DFT results

Cu13 O26 Sc11 Ti2 (P1), far pair
functional: r2SCAN0
calculated gap between filled and empty levels: 3.556 eV
net spin moment of the cell: 2 μB
largest spin moment on one atom: 0.789 μB